Simulation summary

crystal  space group  case  method  result
wurtzite AlP  -  (101̄0) face, 6.7-Å-thick slab  PBEsol  mean distance to the nearest neighbour 2.305 Å; distance between the film's outermost nuclei 4.880 Å; shortest distance between two atoms 2.265 Å
tetragonal cobalt nickel silicide (CoNiSi₄)  P4/mmm  (101) face, 9.2-Å-thick slab  PBEsol  mean distance to the nearest neighbour 2.289 Å; distance between the film's outermost nuclei 7.617 Å; shortest distance between two atoms 2.263 Å
monoclinic silver aluminum chloride (AgAlCl₄)  C2/m  2D sheet, 1 layer thick  PBE+D3(BJ)  mean distance to the nearest neighbour 2.392 Å; height between the outermost atoms 2.736 Å; lattice constant a 3.510 Å; lattice constant b 6.843 Å
orthorhombic Ca-Bi compound CaBi₂  Cmcm  (001) face, 4.5-Å-thick slab  PBEsol  mean distance to the nearest neighbour 3.064 Å; distance between the film's outermost nuclei 2.550 Å; shortest distance between two atoms 2.959 Å
β-Co  -  (001) face, 12.1-Å-thick slab  PBEsol  mean distance to the nearest neighbour 2.419 Å; distance between the film's outermost nuclei 10.27 Å; shortest distance between two atoms 2.402 Å
orthorhombic strontium copper oxide (Sr₂CuO₃)  Immm  (001) face, 6.3-Å-thick slab  PBE  mean distance to the nearest neighbour 2.162 Å; distance between the film's outermost nuclei 3.904 Å; shortest distance between two atoms 1.952 Å
monoclinic sodium cobalt gallium oxide (Na₂CoGaO₄)  C2/m  (010) face, 4.4-Å-thick slab  PBEsol  mean distance to the nearest neighbour 1.965 Å; distance between the film's outermost nuclei 3.422 Å; shortest distance between two atoms 1.784 Å
CeNi2SiGe  I4mm  (100) surface, 4.1 Å film  PBE  mean distance to the nearest neighbour 2.372 Å; distance between the film's outermost nuclei 3.047 Å; shortest distance between two atoms 2.287 Å
hexagonal niobium molybdenum boride (NbMoB₄)  P6/mmm  (112̄0) face, 9.2-Å-thick slab  PBEsol  mean distance to the nearest neighbour 1.959 Å; distance between the film's outermost nuclei 7.730 Å; shortest distance between two atoms 1.721 Å
trigonal Au-Cu compound AuCu₂  P3̄m1  (112̄0) face, 4.1-Å-thick slab  LDA  mean distance to the nearest neighbour 2.445 Å; distance between the film's outermost nuclei 2.821 Å; shortest distance between two atoms 2.337 Å
InS  P63/mmc  sheet, 3 layers  r2SCAN+D3(BJ)  mean distance to the nearest neighbour 2.521 Å; height between the outermost atoms 21.51 Å; mean spacing of the layers 8.186 Å
trigonal scandium indium gallium nitride (ScInGaN₃)  P3m1  (112̄0) face, 9.5-Å-thick slab  PBEsol  mean distance to the nearest neighbour 2.056 Å; distance between the film's outermost nuclei 8.279 Å; shortest distance between two atoms 1.946 Å
rhombohedral ordered MgS₀.₈Te₀.₂  R3̄m  (112̄0) face, 3.8-Å-thick slab  PBEsol  mean distance to the nearest neighbour 2.418 Å; distance between the film's outermost nuclei 3.031 Å; shortest distance between two atoms 2.375 Å
hexagonal NiSe  P6₃/mmc  (101̄0) face, 6.3-Å-thick slab  r²SCAN  mean distance to the nearest neighbour 2.430 Å; distance between the film's outermost nuclei 5.117 Å; shortest distance between two atoms 2.415 Å
tetragonal lanthanum nickel arsenide (LaNi₂As₂)  P4/nmm  (100) face, 4.3-Å-thick slab  PBE  mean distance to the nearest neighbour 2.459 Å; distance between the film's outermost nuclei 2.758 Å; shortest distance between two atoms 2.353 Å
Mg4ZnO5  -  (100) film, about 13 Å thick ({211} on the underlying cubic axes), with Cd for the outermost Mg  PBEsol  mean distance to the nearest neighbour 2.067 Å; height between the outermost atoms 12.40 Å; distance from a replaced site to the nearest atom of the rest of the film 2.178 Å
orthorhombic In₂AlPSb₂  Imm2  (010) face, 6.6-Å-thick slab  PBEsol  mean distance to the nearest neighbour 2.622 Å; distance between the film's outermost nuclei 5.213 Å; shortest distance between two atoms 2.451 Å
tetragonal tin antimonide (SnSb)  I4̄m2  (100) face, 8.9-Å-thick slab  PBEsol  mean distance to the nearest neighbour 2.997 Å; distance between the film's outermost nuclei 5.843 Å; shortest distance between two atoms 2.988 Å
TiB  Pnma  (001) surface, 9.0 Å film  LDA  mean distance to the nearest neighbour 1.997 Å; distance between the film's outermost nuclei 7.889 Å; shortest distance between two atoms 1.724 Å
Heusler ScCu₂In  -  (110) face, 6.7-Å-thick slab  PBEsol  mean distance to the nearest neighbour 2.703 Å; distance between the film's outermost nuclei 4.500 Å; shortest distance between two atoms 2.691 Å
manganese zinc telluride (MnZnTe₂)  -  slab model of the (101̄0) surface, roughly 11 Å in thickness, outermost Te sites occupied by Se  PBE  mean distance to the nearest neighbour 2.782 Å; height between the outermost atoms 9.120 Å; distance from a replaced site to the nearest atom of the rest of the film 2.685 Å
Mo  Im-3m  (110) surface, 6.7 Å film  PBE  mean distance to the nearest neighbour 2.668 Å; distance between the film's outermost nuclei 4.301 Å; shortest distance between two atoms 2.668 Å
tetragonal Cu-Al compound CuAl₄  I4/m  (001) face, 7.9-Å-thick slab  PBEsol  mean distance to the nearest neighbour 2.613 Å; distance between the film's outermost nuclei 6.343 Å; shortest distance between two atoms 2.545 Å
beta-Sn-type InSb  -  (100) face, 8.7-Å-thick slab  PBEsol  mean distance to the nearest neighbour 2.981 Å; distance between the film's outermost nuclei 6.081 Å; shortest distance between two atoms 2.939 Å